compound  symmetry  case  theory  remark  result
disilicon dinitride oxide  Cmc2_1  vacancy–Al defect pair (V_O–Al_Si), charge 0, spin 1/2, about C1 symmetry, nucleus: N with 3 Si at 1.71 to 1.74 Å, 1.71 Å from the atom with the most spin, the 3rd highest in isotropic coupling's size of 3 such  DD-PBE0 on HSE06 geometries  this charge is never the stable one  a_iso(¹⁴N) 18.0 MHz; dipolar hyperfine coupling T of ¹⁴N (A∥ = A_iso + 2T) 3.72 MHz; quadrupolar coupling constant C_Q for nitrogen-14 -2.09 MHz; ∫(ρ↑ − ρ↓) dV over the atom's Voronoi cell 0.070 electrons
β-trisilicon tetranitride  -  interstitial C (C_i), charge -1, spin 1/2, about Cs symmetry, nucleus: N with 3 Si at 1.73 to 1.74 Å, 3.47 Å from the atom with the most spin, mean of 2 alike  r²SCAN on HSE06 geometries  in a test radical the isotropic part was over 25% off the all-electron value  a_iso(¹⁴N) 2.94 MHz; dipolar hyperfine coupling T of ¹⁴N (A∥ = A_iso + 2T) 0.35 MHz